First-principles data

Compound; Symmetry; System; Functional; Remark; Result
NiFe2; No. 164; (11-20) in-plane biaxial strain of -1%; DFT (LDA); -; "electronic density of states near the Fermi level (within about 0.2 eV) 1.600 states/eV per atom; average Fermi velocity 2.394 10⁵ m/s; DOS spin polarization near EF -19.06 %; maximum spin magnetic moment on a single atom 2.083 μ_B"
Hg2BeTe3; I4/mmm; -; HSEsol; -; electronic density of states near the Fermi level (within about 0.2 eV) 0.377 states/eV per atom
W2ZrSe4Te2; No. 156; -; rVV10; -; electronic density of states near the Fermi level (within about 0.2 eV) 0.417 states/eV per atom
IrRu5Nb2; No. 47; -; r2SCAN+rVV10; -; electronic density of states near the Fermi level (within about 0.2 eV) 1.012 states/eV per atom
Pb2Ge3C; No. 8; at p = 8 GPa; mTASK; -; electronic density of states near the Fermi level (within about 0.2 eV) 0.061 states/eV per atom
WAs; No. 109; lattice parameters set to TaAs values; WC; -; "electronic density of states near the Fermi level (within about 0.2 eV) 0.715 states/eV per atom; average Fermi velocity 3.683 10⁵ m/s"
La3Ni4Ga2; C2/m; -1.6% biaxial strain in the (100) plane; DFT-r2SCAN; -; "electronic density of states near the Fermi level (within about 0.2 eV) 0.771 states/eV per atom; elastic strain energy 2.501 meV/atom; mean in-plane stress σ∥ (positive = tensile) -1.141 GPa"
IrGe; No. 186; -; HSEsol; -; "electronic density of states near the Fermi level (within about 0.2 eV) 0.333 states/eV per atom; average Fermi velocity 7.981 10⁵ m/s; total energy with respect to the Pnma structure 724.7 meV/atom"
BiNi6Ti; No. 123; -; TPSS; -; electronic density of states near the Fermi level (within about 0.2 eV) 0.535 states/eV per atom
In5AgLa; No. 123; under biaxial strain of -2.25% in the (001) plane, other dimensions fixed; DFT-r2SCAN; doubtful; electronic density of states near the Fermi level (within about 0.2 eV) 0.387 states/eV per atom
Ag5Cu2; I4/mmm; -; DFT-r2SCAN; -; "electronic density of states near the Fermi level (within about 0.2 eV) 0.272 states/eV per atom; G_VRH 32.30 GPa; modulus of elasticity (Hill average) 88.55 GPa; elastic stiffness constant C11 157.5 GPa; elastic stiffness constant C12 76.25 GPa; elastic stiffness constant C13 107.7 GPa"
FeLuGe2; No. 63; (001) in-plane biaxial strain of -1.5%; DFT-r2SCAN; -; "electronic density of states near the Fermi level (within about 0.2 eV) 0.747 states/eV per atom; elastic strain energy 1.761 meV/atom; mean in-plane stress σ∥ (positive = tensile) -1.303 GPa"
GaNiHf4N2; No. 187; lattice parameters set to Hf4ZnGaN2 values; DFT-r2SCAN; -; electronic density of states near the Fermi level (within about 0.2 eV) 0.579 states/eV per atom
Co5Cu3; R-3m; +2.25% biaxial strain in the (0001) plane, other dimensions held; DFT-PBEsol; -; "electronic density of states near the Fermi level (within about 0.2 eV) 1.089 states/eV per atom; DOS spin polarization near EF -70.65 %; maximum spin magnetic moment on a single atom 1.748 μ_B; elastic strain energy 13.94 meV/atom; mean in-plane stress σ∥ (positive = tensile) 10.34 GPa"
Ta3Ti2W3; Immm; +1.6% uniaxial strain along [001]; DFT-PBEsol; -; "electronic density of states near the Fermi level (within about 0.2 eV) 1.068 states/eV per atom; elastic strain energy 2.741 meV/atom; uniaxial tensile stress (negative in compression) 3.346 GPa"
NbV2P; Cmcm; -3% biaxial strain in the (001) plane, other dimensions held; DFT-r2SCAN; -; "electronic density of states near the Fermi level (within about 0.2 eV) 0.505 states/eV per atom; mean in-plane stress σ∥ (positive = tensile) -17.50 GPa"
SrAu3Sn; P4/nmm; -; DFT-PBEsol; -; "electronic density of states near the Fermi level (within about 0.2 eV) 0.435 states/eV per atom; G_VRH 19.69 GPa; modulus of elasticity (Hill average) 54.26 GPa; elastic stiffness constant C11 80.33 GPa; elastic stiffness constant C12 59.21 GPa; elastic stiffness constant C13 80.71 GPa"
SnPbAl2Rb2; No. 99; sheared by +6.75% between the [110] and [001] axes; DFT-PBEsol; doubtful; electronic density of states near the Fermi level (within about 0.2 eV) 0.169 states/eV per atom
TiIn2RbCl6; No. 146; under biaxial strain of +1.5% in the (0001) plane, other dimensions fixed; AM05; -; "electronic density of states near the Fermi level (within about 0.2 eV) 0.706 states/eV per atom; DOS spin polarization near EF 100 %; maximum spin magnetic moment on a single atom 0.956 μ_B"
ZnPdZr2; No. 225; -; DFT-PBEsol; -; "electronic density of states near the Fermi level (within about 0.2 eV) 1.379 states/eV per atom; average Fermi velocity 2.753 10⁵ m/s"
GaPt6Pd2; No. 44; -; DFT (LDA); -; electronic density of states near the Fermi level (within about 0.2 eV) 1.025 states/eV per atom
NiGeS3; P-31m; -; DFT-HSE06; doubtful; electronic density of states near the Fermi level (within about 0.2 eV) 0.136 states/eV per atom
FeYGe2; No. 63; -; DFT-HSE06; -; electronic density of states near the Fermi level (within about 0.2 eV) 0.585 states/eV per atom
CuAgSe6; No. 12; (100) in-plane biaxial strain of +2%; r2SCAN+rVV10; -; "electronic density of states near the Fermi level (within about 0.2 eV) 0.321 states/eV per atom; elastic strain energy 2.918 meV/atom; mean in-plane stress σ∥ (positive = tensile) 0.991 GPa"
In4SeS; No. 38; (001) in-plane biaxial strain of +1%; DFT-HSE06; -; "electronic density of states near the Fermi level (within about 0.2 eV) 0.173 states/eV per atom; elastic strain energy 1.124 meV/atom; mean in-plane stress σ∥ (positive = tensile) 0.671 GPa"
W3S2; I4/mmm; on the lattice of Nb3S2; LDA (VWN); -; electronic density of states near the Fermi level (within about 0.2 eV) 0.869 states/eV per atom
GaIr; No. 166; -; optB88-vdW; -; "electronic density of states near the Fermi level (within about 0.2 eV) 0.660 states/eV per atom; average Fermi velocity 5.922 10⁵ m/s; total energy with respect to the Pnma structure 44.28 meV/atom"
Ni2Ru3Mo; No. 38; +2% uniaxial deformation along [100]; r2SCAN+rVV10; -; "electronic density of states near the Fermi level (within about 0.2 eV) 1.012 states/eV per atom; elastic strain energy 6.712 meV/atom; uniaxial tensile stress (negative in compression) 8.424 GPa"
TiSnSe3Te; No. 8; -; r2SCAN-L; -; electronic density of states near the Fermi level (within about 0.2 eV) 0.197 states/eV per atom
CuLaGeI; No. 166; -; optB88-vdW; -; electronic density of states near the Fermi level (within about 0.2 eV) 0.468 states/eV per atom
Al3ReZr3Si2; No. 189; -; rMS-RPBEl; -; electronic density of states near the Fermi level (within about 0.2 eV) 0.525 states/eV per atom
SnGe3S4; Pmmm; at 0.5 GPa; r2SCAN+rVV10; -; electronic density of states near the Fermi level (within about 0.2 eV) 0.025 states/eV per atom